We ran r2SCAN on an O atom (bonded to 1 In, 1 Ga and 1 Zn; 3.41 Å from the defect) at interstitial H (charge -1; as a hydroxyl; nearest metals Zn at 2.4 Å, Ga at 2.4 Å, Zn at 2.7 Å, In at 3.1 Å and In at 3.3 Å) in a-InGaZnO4 (remark: not checked against measurements; a learned potential made the glass; metals trap two of the electrons, and in HSE06 such forms are almost never as stable as charge +1; includes a lasting rearrangement of the glass; without the cell's charged background, about 0.2 eV higher per unit of positive charge; with the core hole its sign may differ) and found that its initial-state ΔBE(O 1s) vs. the O mean in the defect-free film is -0.22 eV and its ΔEB(O 1s, initial state) with respect to the same site in the defect-free cell is 0.15 eV.